{"compound": "AlCl3/Al-terminated RuAl(100) with an Cl precoverage of 5.6 nm⁻²", "system": "cell cross-section 1.07 nm^2", "method": "rev-vdW-DF2", "remark": "the search may have missed a lower arrangement of the layer", "d_min(Al–Ru), adsorbate Al to surface Ru [Å]": 2.54, "minimum Al-Al bond length between adsorbate and surface [Å]": 2.67, "d_min(Cl–Al), adsorbate Cl to surface Al [Å]": 2.34, "r_max(Al–Cl), adsorbate-internal bonds [Å]": 2.27}